Formula	Case	Method	Remark	Average ionization potential of the two surfaces [eV]	χ (mean of both faces) [eV]	Calculated band gap Eg (counting any surface states) [eV]
antipolar Pbca HfO₂ (001) slab in vacuum (6 cation layers)	indexed on a 10.0 × 5.2 × 5.0 Å cell, with 2 × (O replaced by NH) on each face per 52 Å² cell	r2SCAN+rVV10	not checked against measurements; sensitive to the arrangement of H; the k-mesh can miss a band edge	6.04	2.15	3.89
unsupported (010) nanosheet comprising 6 cationic layers of orthorhombic Pca21-ZrO₂	polar axis c, with 1 NH3 taken up on each face per 27 Å² cell	one-shot HSE06 on r2SCAN+rVV10 orbitals and geometries	not checked against measurements; sensitive to the arrangement of H; the k-mesh can miss a band edge	6.24	0.80	5.44